DFT results

According to r2SCAN, Cu$_4$NiZn$_3$ in C2/m, #12 has an ε$_2$^inter(3 eV) of 8.0 and an ε$_2$^inter(5 eV) of 7.3.

According to r2SCAN, Ag$_3$AlLa$_2$Zn$_4$ in P-4m2, #115 has a bulk modulus K of 76 GPa.